- gas-phase ligand exchange CoCp2 + Al(CH3)3 → Co(CH3)Cp + Al(CH3)2Cp: r2SCAN-D4//ωB97X-D3(BJ) (remark: not checked against measurements) quartet-path TS enthalpy at 298 K, elementary step 1 of 2, from separated reactants 53.7 kJ mol⁻¹
- Ru(0001) with a quarter monolayer of atomic oxygen adsorbed at hcp hollows in a (2×2) arrangement, N atom (bonded to 2 C and Zr, and to Ru of the surface) of intact adsorbed ZrCp(NMe2)3, adsorption density 0.99 nm⁻²: PBEsol ΔSCF on r2SCAN+rVV10 geometries (remark: not checked against measurements) core-level N 1s binding-energy shift (relative to N bonded to 2 C and Zr in gaseous ZrCp(NMe2)3, a mean over 3 such atoms, after adding the adsorbate-free surface's work function) 0.48 eV
- diamond cubic Si in Fd-3m, no. 227, nearest-neighbor Au_Si–Ge_Si pair, charge +1, spin 1, about Cs symmetry, nucleus: Si with 4 Si at 2.35 to 2.36 Å, 5.87 Å from the atom with the most spin: hybrid DFT (HSE06) (remark: the ground state is unsure) spin density integrated over the atom's Voronoi cell 0.025 electrons, Ns↑ − Ns↓ in the atom's PAW sphere 0.002 electrons, p-orbital spin population in the atom's PAW sphere 0.011 electrons, d-orbital spin population in the atom's PAW sphere 0.001 electrons
- surface step Al(CH3)2(C5H5)* → Al(CH3)(C5H5)* + CH3* on CoAl(110), Al/Co-terminated: harmonic transition-state theory on optB88-vdW//rev-vdW-DF2 (remark: the same calculation in rev-vdW-DF2 missed its lab check on barriers; an adsorbate's ring lies on the surface, and has nearly left its metal; no saddle, as the path falls straight to the products) log10(kf/s⁻¹) at 200 °C 13.0, log10(kf/s⁻¹) at 300 °C 13.1, log10(kf/s⁻¹) at 400 °C 13.1, base-10 logarithm of the per-site reverse rate constant in s⁻¹ at 300 °C and unit coverages 0.8